{"formula": "AlH(CH3)2F adsorbed on Al-terminated RuAl(100) precovered with 13.0 F per nm²", "case": "1.07 nm² cell", "xc": "optB88-vdW//rev-vdW-DF2", "remark": "the same calculation in rev-vdW-DF2 missed its lab check on clean surfaces; the surface itself rearranges; the layer rearranges into a higher form than its reference, and a lower one may exist; it binds differently on the clean surface", "coverage-induced change in adsorption energy from the clean surface (positive if weaker) [eV]": 1.88}
{"formula": "atomic O adsorbed on Ir(111) precovered with 3.1 acac per nm²", "case": "1.61 nm² cell, acac: acetylacetonate", "xc": "rev-vdW-DF2", "remark": "this method missed its lab check on clean surfaces; the layer rearranges into a lower form than its reference; the search may have missed a lower arrangement of the layer; the clean surface's cell may differ in width", "coverage-induced change in adsorption energy from the clean surface (positive if weaker) [eV]": 0.14}
{"formula": "MoI2 adsorbed on the Mo(110) surface precovered with 10.7 × 10^14 N atoms/cm²", "case": "A = 1.12 nm²", "xc": "rev-vdW-DF2", "remark": "this method missed its lab check on clean surfaces; the surface itself rearranges; a bond is so stretched that an adsorbate may be little more than its pieces; an adsorbed state may be short-lived; the layer has a lower arrangement that the search missed", "coverage-induced change in adsorption energy from the clean surface (positive if weaker) [eV]": 0.70}
{"formula": "atomic H adsorbed on Ru(0001) precovered with 1.9 PhEt per nm²", "case": "1.59 nm² cell, PhEt: ethylbenzene", "xc": "rev-vdW-DF2", "remark": "this method missed its lab check on clean surfaces; the clean surface's cell may differ in width", "coverage-induced change in adsorption energy from the clean surface (positive if weaker) [eV]": 0.08}
{"formula": "H adsorbed on the Rh(111) surface with 2.5 preadsorbed EtCp ligands per nm²", "case": "A = 1.57 nm²", "xc": "optB88-vdW//rev-vdW-DF2", "remark": "the same calculation in rev-vdW-DF2 missed its lab check on clean surfaces; the clean surface's cell may differ in width", "coverage-induced change in adsorption energy from the clean surface (positive if weaker) [eV]": 0.12}
{"formula": "Al(Me-amd) adsorbed on Al-terminated θ-CuAl2(001) precovered with 8.2 N per nm²", "case": "1.46 nm² cell, Me-amd: N,N'-dimethylacetamidinate", "xc": "rev-vdW-DF2", "remark": "this method missed its lab check on clean surfaces; the surface itself rearranges; the search may have missed a lower arrangement of the layer; may include a further rebuilding of the surface; it binds differently on the clean surface", "coverage-induced change in adsorption energy from the clean surface (positive if weaker) [eV]": -0.18}
{"formula": "Cp adsorbed on Al/Ni-terminated NiAl(110) precovered with 6.4 Al(CH3) per nm²", "case": "A = 0.94 nm²", "xc": "RPBE//rev-vdW-DF2", "remark": "the same calculation in rev-vdW-DF2 missed its lab check on clean surfaces; it binds differently on the clean surface", "coverage-induced change in adsorption energy from the clean surface (positive if weaker) [eV]": 0.83}
{"formula": "Si3H8_ad on the mixed Ni–Si termination of NiSi(111) already covered by Si adatoms at an areal density of 2.6 nm⁻²", "case": "A = 1.16 nm²", "xc": "rev-vdW-DF2", "remark": "this method missed its lab check on clean surfaces; an adsorbed state may be short-lived", "coverage-induced change in adsorption energy from the clean surface (positive if weaker) [eV]": 0.08}
{"formula": "CoCp adsorbed on Si-terminated CoSi2(111) precovered with 2.0 Co(Cp) per nm²", "case": "A = 1.49 nm²", "xc": "rev-vdW-DF2", "remark": "this method missed its lab check on clean surfaces; the clean surface's cell may differ in width", "coverage-induced change in adsorption energy from the clean surface (positive if weaker) [eV]": 0.50}
{"formula": "SiH3 adsorbed on Si-terminated NiSi2(111) precovered with 3.3 acac per nm²", "case": "1.54 nm² cell, acac: acetylacetonate", "xc": "rev-vdW-DF2", "remark": "this method missed its lab check on clean surfaces; the clean surface's cell may differ in width", "coverage-induced change in adsorption energy from the clean surface (positive if weaker) [eV]": 0.18}